First-principles data

[TASK] tetragonal Li2HgBr4 (I-42m), neutral Hg-on-Li antisite defect, supercell of 35 atoms: total spin moment m_s of the cell = 0.992 Bohr magnetons, largest on-site spin moment = 0.392 Bohr magnetons
[DFT (PBEsol)] monoclinic Mg3Cd3S5Te (Cm), As-for-S substitution (site 3 of 5), site fraction 1/15 (remark: doubtful): total spin moment m_s of the cell = 0.000 Bohr magnetons, largest on-site spin moment = 0.143 Bohr magnetons
[DFT (r2SCAN)] L21 HfCo2Al, neutral Co-on-Al antisite defect, supercell of 32 atoms (remark: doubtful): total spin moment m_s of the cell = 10.89 Bohr magnetons
[vdW-DF] Cu2ZnSnSe4 (I-42m), Re substituting for Sn, 1 in 5 (remark: doubtful: the moment doesn't fit the electron count, so bands are partly filled on this k-mesh): total spin moment m_s of the cell = 1.22 Bohr magnetons, largest on-site spin moment = 0.732 Bohr magnetons